Simulation summary

- Cs2Pd(BrO3)6(10-11) surface (R-3, No. 148), on: cation: r2SCAN meta-GGA ΔE_ads(CO) at a metal/metalloid cation site -0.13 eV, ΔE_ads(H2O) at a metal/metalloid cation site -0.52 eV, adsorption energy difference (CO minus H2O) at a metal or metalloid cation site 0.39 eV
- Sc5Hf5Ge6 (Amm2): r2SCAN+rVV10, with faces that a learned potential relaxed and DFT didn't nanoparticle formation energy ΔEf at a size of 5 nm, using slab models relaxed only with a machine-learned interatomic potential -0.538 eV/atom
- Sn5W8O22 (P63/m, No. 176): r2SCAN+U bulk modulus 74 GPa
- Y12Ni6Tl(411) surface (Im-3, No. 204): r2SCAN meta-GGA work function Φ 3.01 eV
- HfMoP(11-21) surface (P-62m, No. 189): r2SCAN meta-GGA specific surface energy 2.30 J m⁻²
- PbSnO3 (I4/m), (110) surface: r2SCAN meta-GGA VBM depth below vacuum 5.44 eV
- LaPr3Co8Sb8 (P4/mmm, No. 123): r2SCAN meta-GGA mean atomic volume 20.3 Å^3/atom
- BaSrCaSeO6 (F-43m, No. 216): r2SCAN meta-GGA crystallographic density Dx 5.48 g/cm3, signed distance to the hull of all other phases (positive above) 10 meV atom⁻¹, cohesive energy (E_coh) 4.91 eV/atom
- TlPdSe (C2/m, No. 12): r2SCAN meta-GGA E_form -0.40 eV/atom
- Nb2Co3Ge(11-20) surface (P63/mmc, No. 194): r2SCAN meta-GGA work function Φ 4.32 eV
- pyrochlore Lu2Sn2O7: HSEsol theoretical band gap Eg 4.53 eV
- Hf2Au (I4/mmm), (001) surface: r2SCAN meta-GGA work function Φ 4.51 eV